When interstitial O near the interface of orthorhombic Hf0.5Zr0.5O2(100) on amorphous SiO2 (1.6 Å into the orthorhombic Hf0.5Zr0.5O2 from interface 2, bonded to 2 Hf + 1 O + 1 Zr at charge +2, bonded to 1 Hf + 2 Zr at charge -2) is calculated with TASK (remark: one site in one model; the same calculation in HSE06 missed its lab check), the CTL (+1/0) relative to the o-Hf₀.₅Zr₀.₅O₂ VBM is 0.46 eV.